Simulation summary

At the r2SCAN meta-GGA level, 1.3×10²¹ cm⁻³ Be-doped SiC (polytype 4H, P63mc, C-site dopant fraction 2.78%) (ordered neutral k-site dopants, 4 Si neighbors, undoped-host lattice (r2SCAN), site sym. 3m, w/o SOC) (remark: not checked against measurements; another form is close in energy, and other methods may prefer it; the valence band edge is ill-defined) shows a calculated mean energy of the minority-spin Be p level in the gap (above the valence band edge) of 0.89 eV, a calculated bottom of the minority-spin Be p level in the gap (above the valence band edge) of 0.65 eV, a calculated top of the minority-spin Be p level in the gap (above the valence band edge) of 1.36 eV, a filling of the minority-spin Be p level in the gap of 62 % and a share on Be of the minority-spin Be p level in the gap of 27 %.